We ran r2SCAN+U on AlCrO2(OH)2 (Pm) and found that its largest longitudinal piezoelectric strain coefficient is 3.9 pC/N, its largest longitudinal piezoelectric stress coefficient is 1.39 C/m², its largest transverse coefficient e31,f of a clamped film is 0.72 C/m², its hydrostatic piezoelectric coefficient is 4.2 pC/N and its largest piezoelectric shear coefficient is 4.1 pC/N. We ran r2SCAN+U on Fe2BiSbO6 (R3) and found that its largest longitudinal piezoelectric strain coefficient is 134.7 pC/N, its largest longitudinal piezoelectric stress coefficient is 3.90 C/m², its largest transverse coefficient e31,f of a clamped film is 5.66 C/m², its hydrostatic piezoelectric coefficient is 40.9 pC/N, its least principal strain coefficient in a field along the polar axis is 8.7 pC/N and its largest piezoelectric shear coefficient is 266.1 pC/N. We ran r²SCAN on MnSiN2 (Pna21) and found that its largest longitudinal piezoelectric strain coefficient is 3.2 pC/N, its largest longitudinal piezoelectric stress coefficient is 0.69 C/m², its largest transverse coefficient e31,f of a clamped film is 0.80 C/m², its hydrostatic piezoelectric coefficient is 0.7 pC/N, its least principal strain coefficient in a field along the polar axis is -2.5 pC/N and its largest piezoelectric shear coefficient is 4.9 pC/N. We ran r2SCAN+U on LiNbO3-type ScFeO3 (R3c) and found that its largest longitudinal piezoelectric strain coefficient is 5.2 pC/N, its largest longitudinal piezoelectric stress coefficient is 1.35 C/m², its largest transverse coefficient e31,f of a clamped film is 0.24 C/m², its hydrostatic piezoelectric coefficient is 4.9 pC/N, its least principal strain coefficient in a field along the polar axis is -0.2 pC/N and its largest piezoelectric shear coefficient is 5.8 pC/N. We ran r²SCAN on CaMgMn2O4 (Pc) and found that its largest longitudinal piezoelectric strain coefficient is 31.9 pC/N, its largest longitudinal piezoelectric stress coefficient is 1.39 C/m², its largest transverse coefficient e31,f of a clamped film is 1.64 C/m², its hydrostatic piezoelectric coefficient is 3.3 pC/N and its largest piezoelectric shear coefficient is 38.7 pC/N. When hexagonal FeGdO3 (P63cm) is calculated with r2SCAN+U, the largest longitudinal piezoelectric strain coefficient is 0.9 pC/N, the largest longitudinal piezoelectric stress coefficient is 0.14 C/m², the largest transverse coefficient e31,f of a clamped film is 0.09 C/m², the hydrostatic piezoelectric coefficient is 0.0 pC/N, the least principal strain coefficient in a field along the polar axis is -0.6 pC/N and the largest piezoelectric shear coefficient is 1.0 pC/N. When WGd2O6 (P212121) is calculated with r²SCAN, the largest longitudinal piezoelectric strain coefficient is 2.3 pC/N, the largest longitudinal piezoelectric stress coefficient is 0.26 C/m², the largest transverse coefficient e31,f of a clamped film is 0.68 C/m², the hydrostatic piezoelectric coefficient is 0.0 pC/N and the largest piezoelectric shear coefficient is 11.3 pC/N. When alpha-FeBiO3 is calculated with r2SCAN+U, the largest longitudinal piezoelectric strain coefficient is 86.3 pC/N, the largest longitudinal piezoelectric stress coefficient is 4.97 C/m², the largest transverse coefficient e31,f of a clamped film is 5.82 C/m², the hydrostatic piezoelectric coefficient is 27.9 pC/N, the least principal strain coefficient in a field along the polar axis is 5.4 pC/N and the largest piezoelectric shear coefficient is 166.7 pC/N.